Compound	Case	Method	Mayer bond order (MBO) of the additional C–Al bond linking the reactants	q_Hirshfeld (first reactant fragment) [e]
complex of In(C2H5)(CH3)2 with Al(C2H5)2(CH3) formed when In(CH3)3 and Al(C2H5)3 exchange ligands in the gas phase	2S+1 = 1	ωB97X-D3(BJ)	0.69	0.05